Crystal & Space group & System & Functional & Remark & Result \\
\hline
zinc zirconate (ZnZrO3) & R3c, rhombohedral & - & rigid-ion Morse (force field) & - & polycrystalline shear modulus in the Voigt-Reuss-Hill approximation 98.89 GPa; aggregate Young's modulus Y (VRH) 250.8 GPa; C11 309.0 GPa; C12 114.4 GPa; C13 123.4 GPa; C33 283.8 GPa \\
Y6InAlN8 & C2/m, monoclinic & -0.75% [100] uniaxial strain & GGA-PBEsol & - & maximum distance from Al to its first-shell neighbors 2.261 Å; mean transverse strain ε_trans 0.164 % \\
Sb2S2Te & I4_1md, tetragonal & - & r2SCAN+D3(BJ) & - & atomic volume 32.1 Å3/atom \\
Li2HCl & R-3m & +3% uniaxial strain along [1-100] & r²SCAN & - & lowest ω_opt(Γ) (< 0 if imaginary) 163.1 cm-1; average high-frequency dielectric constant 3.121 \\
WVO4 & Cmmm, orthorhombic & - & MACE-MPA-0 (machine-learned potential) & doubtful: it relaxed to a cell whose proportions differ from the given one's by over 8% & atomic volume 11.6 Å3/atom \\
BaAl2HfO6 & R32, rhombohedral & - & MACE-MPA-0+D3(BJ) (machine-learned potential) & - & atomic volume 11.0 Å3/atom \\
tin selenide (SnSe) & Cmcm, orthorhombic & - & optB88-vdW & - & electron effective mass m* 0.22 mₑ \\
SiGe2N4 & P21/m & - & HSE06@PBE & - & theoretical E_g^dir 4.183 eV \\
BaHfSi3O9 & P-6c2, hexagonal & under biaxial strain of +1.6% in the (0001) plane & BLYP & doubtful & hole eff. mass (directional harmonic avg.) 2.748 mₑ \\
WRuC & R3m, rhombohedral & - & GGA-PBEsol & - & atomic volume 11.5 Å3/atom \\
cubic perovskite BaNbO3 & Pm-3m, cubic & - & GGA-PBEsol & - & ΔE_f -2.89 eV per atom \\
Nb3MoN4 & Pmm2 & +3% uniaxial strain along [010] & r²SCAN & - & atomic volume 10.9 Å3/atom \\
As4Se3S3 & - & two-dimensional (2D) nanosheet & GGA-PBEsol & doubtful & ionization potential 5.36 eV \\
B3Sb2As & Imm2, orthorhombic & under biaxial strain of -0.75% in the (001) plane & DFT-LDA & - & electron effective mass m* 0.29 mₑ \\
strontium stannate (SrSnO3) & Cmcm, orthorhombic & - & GGA-PBE & - & lowest ω_opt(Γ) (< 0 if imaginary) 86.43 cm-1; average high-frequency dielectric constant 4.357; static refractive index n(0) averaged over directions 2.087 \\
SnSi5Ge6 & C2 & -1% biaxial strain in the (010) plane & GGA-PBEsol & - & lattice parameter a 12.45 Å; unit-cell parameter b 5.668 Å; c 7.891 Å; crystal density 4.367 g/cm^3; mean NN distance 2.403 Å; shortest center-to-vertex distance in the Si coordination polyhedron 2.382 Å \\